Calculated properties

crystal, symmetry, functional, result
Ce3 Na1 Rb3 Se8, "R-3m, rhombohedral", r²SCAN+rVV10 shifted to the HSE06 gap, refractive index perpendicular to the c axis at 589 nm 3.27; refractive index for 589 nm light polarised parallel to the c-axis 2.62
Al1 Ga2 Ni9, "P4/mmm, tetragonal", r²SCAN, modulus of the aluminum nuclear quadrupole coupling e²Qq/h 0.309 MHz; highest nuclear quadrupole resonance frequency of aluminum 0.093 MHz
Sr2ZnPtO6, P21/c, r²SCAN, Sr 4d projected DOS at the Fermi level (states/eV per Sr atom) 0.065; Zn 3d projected DOS at the Fermi level (states/eV per Zn atom) 0.046; Pt 5d projected DOS at the Fermi level (states/eV per Pt atom) 1.22; O 2p projected DOS at the Fermi level (states/eV per O atom) 0.38
Ba1 La1 Pd2 Sn4, "Amm2, orthorhombic", r²SCAN, bulk elastic modulus 68 GPa